[r2SCAN meta-GGA] As3B4Bi3Ga2 in P3m1, same cell size and shape as Ga2B4As3Sb3: mean nearest-neighbor separation = 2.226 angstrom, average Bi-site bond length (first coordination sphere) = 2.312 angstrom
[r2SCAN meta-GGA] Co2PdPtSi2 in P4mm, uniaxial ε_[110] = +2.25%, ε_⊥ = 0: mean nearest-neighbor separation = 2.304 angstrom, minimum first-shell coordination distance d_min of Pd = 2.373 angstrom, distance from palladium to the furthest atom in its first coordination sphere = 3.019 angstrom
[r2SCAN meta-GGA] BeMg3Te4 in Cm, -1.5% uniaxial strain along [010], other dimensions held: mean nearest-neighbor separation = 2.616 angstrom, minimum first-shell coordination distance d_min of Mg = 2.736 angstrom, distance from magnesium to the furthest atom in its first coordination sphere = 2.842 angstrom
[r2SCAN meta-GGA] Hg4SSe3 in P3m1 (remark: doubtful: two programs disagree under PBEsol): mean nearest-neighbor separation = 2.635 angstrom, c-axis lattice parameter = 14.16 angstrom
[DFT (PBEsol)] CdTe5 in P2/m, same cell size and shape as MnTe5: mean nearest-neighbor separation = 2.970 angstrom, ⟨d_NN⟩ (Cd site, 6-fold coordination) = 2.965 angstrom
[r2SCAN meta-GGA] W5Ta4 in C2/m, on the lattice of W5Mo4: mean nearest-neighbor separation = 2.712 angstrom, ⟨d_NN⟩ (Ta site, 8-fold coordination) = 2.753 angstrom
[HSE06 hybrid DFT] Cd2ZnSeTe2 in I-4m2, +3.6% shear strain between [001] and [100]: mean nearest-neighbor separation = 2.670 angstrom, minimum first-shell coordination distance d_min of Te = 2.659 angstrom, distance from tellurium to the furthest atom in its first coordination sphere = 2.829 angstrom
[r2SCAN+rVV10] MoS8W2Zr in P3m1, same cell size and shape as W2TiMoS8: mean nearest-neighbor separation = 2.432 angstrom, ⟨d_NN⟩ (Zr site, 6-fold coordination) = 2.492 angstrom
[r2SCAN meta-GGA] V2Sn in I4/mmm, +2% biaxial strain in the (100) plane, other dimensions held: mean nearest-neighbor separation = 2.666 angstrom, minimum first-shell coordination distance d_min of Sn = 2.829 angstrom, distance from tin to the furthest atom in its first coordination sphere = 2.879 angstrom
[DFT (PBEsol)] C2TiV in P3m1, same cell size and shape as TiSiC2: mean nearest-neighbor separation = 1.916 angstrom, ⟨d_NN⟩ (V site, 4-fold coordination) = 1.918 angstrom
[r2SCAN meta-GGA] Li2AgSn in Fm-3m, on the lattice of Rh2AgSn: mean nearest-neighbor separation = 2.742 angstrom, ⟨d_NN⟩ (Li site, 8-fold coordination) = 2.742 angstrom
[r2SCAN meta-GGA] Ca2O6RuZn in I4/m, same cell size and shape as Sr2RuZnO6: mean nearest-neighbor separation = 2.049 angstrom, ⟨d_NN⟩ (Ca site, 12-fold coordination) = 2.804 angstrom